Calculations on ZrFeP (space group Pnma) with PBEsol yield a formation energy per atom of -1.20 eV/atom.
With rev-vdW-DF2, we obtain for AlInGa6Te6Se2 (space group Cm) a formation energy per atom of -0.39 eV/atom.
Calculations on the Mg-La-Y compound MgLa2Y (space group P4mm) with BLYP (remark: doubtful: it includes the strain energy of another functional's geometry) yield a formation energy per atom of -0.03 eV/atom.
Calculations on GaAl2P2Sb (space group Cm) with MACE-MPA-0 (machine-learned potential) yield a formation energy per atom of -0.39 eV/atom.
Calculations on hafnium zirconium titanium germanide (Hf3ZrTi2Ge3) (space group Amm2) with PBEsol yield a formation energy per atom of -0.72 eV/atom.
Calculations on Cu2SiSSe2 (space group Cmc21) with MS0 (remark: doubtful: it includes the strain energy of another functional's geometry) yield a formation energy per atom of -0.28 eV/atom.
With r²SCAN+D3(BJ), we obtain for BiSbOS2 (space group Cm) (remark: doubtful: it includes the strain energy of another functional's geometry) a formation energy per atom of -0.76 eV/atom.
Calculations on barium nickel phosphide (BaNi3P2) (space group C2/m) with r2SCAN yield a formation energy per atom of -0.74 eV/atom.
With PBEsol, we obtain for Zn3CoTe4O12 (space group P-1) a formation energy per atom of -1.11 eV/atom.
With r²SCAN+rVV10, we obtain for In2Ga4PAs5 (space group P3m1) a formation energy per atom of -0.38 eV/atom.
Calculations on ErPdAsP (space group P4/nmm) with r2SCAN yield a formation energy per atom of -1.01 eV/atom.
Calculations on the Mn-Fe-Co compound MnFe2Co3 (space group Cmmm) with SOGGA (remark: doubtful: it includes the strain energy of another functional's geometry) yield a formation energy per atom of 0.07 eV/atom.
With r2SCAN, we obtain for the W-Mn-Ni compound WMnNi2 (space group I4/mmm) (remark: doubtful: it includes the strain energy of another functional's geometry) a formation energy per atom of 0.02 eV/atom.
Calculations on CsAgRuBrCl5 (space group P1) with PET-OMat-S (machine-learned potential) yield a formation energy per atom of -1.00 eV/atom.
Calculations on Pd4Ag3 (space group Immm) with SevenNet-l3i5 (machine-learned potential) yield a formation energy per atom of -0.05 eV/atom.
Calculations on barium strontium lead fluoride (BaSrPbF6) (space group Imm2) with PET-MAD-S 1.6 (machine-learned potential) yield a formation energy per atom of -3.69 eV/atom.
Calculations on LiSbO2 (space group P21/m) with SOGGA yield a formation energy per atom of -1.60 eV/atom.
With SOGGA, we obtain for the Sr-Au-Bi compound Sr2Au2Bi (space group P4/mbm) a formation energy per atom of -0.67 eV/atom.
With PET-OMat-S+D3(BJ) (machine-learned potential), we obtain for Ba8As4SeS (space group F-43m) a formation energy per atom of -1.26 eV/atom.
Calculations on CoSnPb (space group P4/mbm) with PBEsol yield a formation energy per atom of 0.08 eV/atom.
Calculations on the Fe-Os-In compound FeOsIn6 (space group Pmn21) with PBEsol yield a formation energy per atom of 0.01 eV/atom.
Calculations on the Pt-In compound Pt5In3 (space group Pbam) with GAM yield a formation energy per atom of -0.49 eV/atom.
Calculations on Co2Te2ClBr (space group Pmm2) with r2SCAN (remark: doubtful: it includes the strain energy of another functional's geometry) yield a formation energy per atom of -0.39 eV/atom.
With r²SCAN+SOC, we obtain for Hf6PdGa2 (space group P-62m) (remark: doubtful: it includes the strain energy of another functional's geometry) a formation energy per atom of -0.45 eV/atom.